Q: What does TPSS give for TaRuIrCo [#47]?
A: The DOS near E_F (about ±0.2 eV) is 0.813 states/eV per atom and the average band velocity magnitude at E_F is 3.942 10⁵ m/s.